Simulation summary

Crystal; Space group; Method; Result
BaLaSb₂S₆; P2₁/c; r²SCAN+rVV10 shifted to the HSE06 gap; "calculated blueshift of the absorption onset from the bandgap 0.63 eV; direct-transition absorption onset at α = 10 × 10⁴ cm⁻¹ 2.95 eV; direct optical absorption coefficient α at λ = 589 nm 0.00 per μm; ideal solar cell efficiency for a 0.5 μm thick absorber with direct absorption only 10.1 %"
RbAgGa2Br8; P-3; r²SCAN+rVV10; E_f -1.08 eV per atom
Zr₃Ag₂In₄; C2/m; r²SCAN; "principal EFG component V_zz at the Ag site 1.89 ×10²¹ V/m²; electric field gradient asymmetry η at the silver nucleus 0.34"
YAsO₃; R3m; r²SCAN; "principal EFG component V_zz at the Y site 7.96 ×10²¹ V/m²; electric field gradient asymmetry η at the yttrium nucleus 0.00; principal EFG component V_zz at the As site -28.0 ×10²¹ V/m²; electric field gradient asymmetry η at the arsenic nucleus 0.00; abs(C_Q) for As 211 MHz; highest-frequency As NQR line 105 MHz"
Na₄CdP₂; R3̄m; r²SCAN+rVV10; splitting of the top two valence bands 0.00 eV
CsPa₂Br₈; P1̄; r²SCAN+rVV10; "distance between the nearest protactinium and bromine atoms 2.75 Å; distance between the nearest cesium and bromine atoms 3.59 Å"
UGeMoO₆; P4₂nm; r²SCAN+U shifted to the HSE06 gap; "zero-frequency electronic refractive index 2.27; ε_inf 5.17; n at 589 nm 2.43; long-wavelength birefringence 0.156; birefringence Δn at 589 nm 0.180; direct-transition absorption onset at α = 1 × 10⁴ cm⁻¹ 2.38 eV"
CaZrNbIr2; I-4m2; r²SCAN; "zirconium 4d occupation number per atom 3.1; mean energy of the filled zirconium 4d states measured from the Fermi level -2.54 eV; niobium 4d occupation number per atom 4.3; mean energy of the filled niobium 4d states measured from the Fermi level -2.36 eV; iridium 5d occupation number per atom 8.0; mean energy of the filled iridium 5d states measured from the Fermi level -3.20 eV"